Calculated properties

At the DFT (PBEsol) level, CaCl2-type CaBr2 in Pnnm shows a lowest optical phonon at the zone centre (negative if imaginary) of 36.24 cm⁻¹, a mean electronic relative permittivity of 3.316 and a long-wavelength refractive index (mean over directions) of 1.821.
At the r2SCAN meta-GGA level, L10 NiCo in P4/mmm shows a lowest optical phonon at the zone centre (negative if imaginary) of 190.5 cm⁻¹.
At the DFT (PBEsol) level, a two-dimensional (2D) nanosheet of GaBCO shows a lowest optical phonon at the zone centre (negative if imaginary) of 118.9 cm⁻¹.
According to r2SCAN meta-GGA, cadmium gallium carbide (Cd<sub>3</sub>GaC) in Pm-3m has a lowest optical phonon at the zone centre (negative if imaginary) of -32.71 cm⁻¹.